DFT results

* Ba3Au4 (Immm): DFT (r2SCAN) unscreened plasma energy of free electrons 3.34 eV, least unscreened plasma energy over polarisations 3.14 eV, lowest plasmon 7.09 eV, plasmonic quality −ε1/ε2 at 633 nm 0.31, sunlight absorbed by an opaque piece 52 %, daylight through a 10 nm film 44 %
* La2Pd3Ag6 (P-62m): DFT (r2SCAN) unscreened plasma energy of free electrons 3.57 eV, least unscreened plasma energy over polarisations 3.34 eV, lowest plasmon 8.80 eV, plasmonic quality −ε1/ε2 at 633 nm 0.32, sunlight absorbed by an opaque piece 41 %, daylight through a 10 nm film 36 %
* B2 SmZn: DFT (r2SCAN) unscreened plasma energy of free electrons 4.10 eV, lowest plasmon 12.41 eV, plasmonic quality −ε1/ε2 at 633 nm 0.07, sunlight absorbed by an opaque piece 44 %, daylight through a 10 nm film 24 %, mean interband ε2 from 800 to 2500 nm 24
* Tl4N2Br5 (C2/m): r2SCAN+rVV10 unscreened plasma energy of free electrons 1.26 eV, least unscreened plasma energy over polarisations 0.44 eV, lowest plasmon 8.43 eV, sunlight absorbed by an opaque piece 82 %, daylight through a 10 nm film 84 %, width of hyperbolic range 0.41 eV
* Hf2NiSi2 (C2/m): DFT (r2SCAN) unscreened plasma energy of free electrons 3.05 eV, least unscreened plasma energy over polarisations 2.75 eV, lowest plasmon 19.32 eV, sunlight absorbed by an opaque piece 48 %, daylight through a 10 nm film 24 %, width of hyperbolic range 0.00 eV
* Sr2Pt4Ga3Ge (P-4m2): DFT (r2SCAN) unscreened plasma energy of free electrons 4.44 eV, least unscreened plasma energy over polarisations 2.69 eV, lowest plasmon 12.85 eV, plasmonic quality −ε1/ε2 at 633 nm 0.58, sunlight absorbed by an opaque piece 34 %, daylight through a 10 nm film 32 %
* ErPdSi (Pmmn): DFT (r2SCAN) unscreened plasma energy of free electrons 3.27 eV, least unscreened plasma energy over polarisations 2.68 eV, lowest plasmon 15.88 eV, sunlight absorbed by an opaque piece 50 %, daylight through a 10 nm film 28 %, width of hyperbolic range 0.00 eV
* HfZnGa6 (P4/mmm): DFT (r2SCAN) unscreened plasma energy of free electrons 5.85 eV, least unscreened plasma energy over polarisations 5.52 eV, lowest plasmon 14.45 eV, plasmonic quality −ε1/ε2 at 633 nm 0.65, sunlight absorbed by an opaque piece 24 %, daylight through a 10 nm film 9 %